Computed values

LC-ωPBE-D3(BJ)/SMD//B3LYP-D4 predicts that the wet-etch step in which HF and H₃O⁺ in water jointly break the Mo-O bond of the MoO₃ cluster model MoO₂(OH)-OMoO₂OH (route starting with metal binding of the new group, in 1 M pre-associated etchant with 3 extra explicit solvent waters) (remark: this method missed its lab check; no saddle was found, so a constrained structure stands in for it; includes the metal's uptake of water; the metal may hold too few waters; forms with a further bridge, which can be much lower, were left out) has a ΔG(TS3, Mo–O cleavage) vs. separated reactants at 25 °C of 16.6 kJ mol⁻¹. DD-PBE0 on HSE06 geometries gives the Al(Y)–Al(Y) pair in cubic Y₂O₃ (space group No. 206) (charge -1, spin 1/2, on the Y site with 6 O at a mean 2.28 Å and the Y site with 6 O at a mean 2.28 Å, about C1 symmetry, nucleus: Y with 6 O at 2.27 to 2.35 Å, 3.8 Å from the atom with the most spin) (remark: hardly checked against measurements for such a metal; the orbital term is left out, and may be large; the isotropic part lacks core polarization) a ⁸⁹Y isotropic hyperfine coupling constant of -21.2 MHz and a ⁸⁹Y dipolar hyperfine coupling constant T (A∥ = A_iso + 2T) of -1.14 MHz. LAK on r²SCAN geometries predicts that an In atom (bonded to 5 O; 3.64 Å from the defect) at an O vacancy (charge +2; the missing O was bonded to 3 In and 1 Ga; nearest metals In at 2.0 Å, In at 2.1 Å, Ga at 2.3 Å, In at 2.5 Å and Ga at 3.3 Å) in amorphous In-Ga oxide (In:Ga = 1:1) (remark: such values missed their lab check, which had only other elements; a learned potential made the glass) has a ¹¹⁵In quadrupolar coupling constant C_Q of -171 MHz. DFT-HSE06 gives Zn on Si's site next to Zn on Si's site in diamond cubic Si (space group Fd-3m) (in its lowest form at each charge) (remark: the spin is unsure) a (0/-1) charge transition level above the VBM at -1.5% hydrostatic volume change of 0.330 eV, a (0/-1) charge transition level above the VBM at +1.5% hydrostatic volume change of 0.328 eV, a thermodynamic transition level 0/-1 above the valence band edge for -2% biaxial strain on (001), in the most stable defect orientation of 0.176 eV, a thermodynamic transition level 0/-1 above the valence band edge for +2% biaxial strain on (001), in the most stable defect orientation of 0.129 eV, a defect level E(0/-1) − E_v in the most stable orientation, uniaxially stressed along [110] to -1% strain of 0.231 eV and a defect level E(0/-1) − E_v in the most stable orientation, uniaxially stressed along [110] to +1% strain of 0.247 eV. r²SCAN molecular dynamics gives one impact of a neutral 25 eV Ar atom on WS₂ (monolayer) (perpendicular incidence, impact site 0.1 Å from the centre of the largest hollow among the top atoms, path missing one top S by 1.73 Å and another top S by 1.87 Å, slab temperature 0 K) (remark: not checked against measurements; one trajectory, not a mean) a number of substrate bonds left broken of 0.00. DFT-r2SCAN predicts that Si on Hf's site next to a vacancy of Hf in monoclinic HfO2 (space group P21/c) (charge -3, C1 symmetry) has an average distance between the defect Si atom and 2 neighboring O atoms of 1.582 Å and a net integrated spin magnetization of 1 μ_B. DFT-PBEsol predicts that the β-Sn symmetric tilt GB (rotation axis [010], GB plane (101)) (remark: the same calculation in r2SCAN missed its lab check; may depend on the cell's size; sensitive to the k-points) has a GB energy of 0.089 J/m^2. HSE06 ΔSCF on r²SCAN+rVV10 geometries gives a surface Al atom (bonded to 5 O, and to O of the adsorbate; 1.9 Å below the adsorbate-free surface's top heavy atom) beside intact adsorbed SiPh(OMe)3 on non-crystalline Al₂O₃ carrying 7.2 OH per nm² of surface (adsorbed at a surface density of 0.45 × 10¹⁴ per cm²) (remark: its lab check passed, but had no case like this; one small patch, and a learned potential made the glass; the surface is metastable, as it has a lower form) a ΔE_B(Al 2p3/2) relative to the substrate line of 0.79 eV.